Formula  System  Method  Remark  BE(Mg 2p3/2) relative to E_vac of the surface prior to adsorption (single-line experimental calibration) [eV]
(0001) face of beta-Si3N4 bearing 6.0 OH and 6.0 NH species per square nanometre  Mg atom (bonded to 10 C, and to O of the surface) of intact adsorbed MgCp2, 0.67 nm⁻² coverage  PBEsol ΔSCF on r2SCAN+rVV10 geometries  its lab check passed, but had no case like this; the surface is metastable, as it has a lower form; its calibration, in a metal, may not carry over  56.17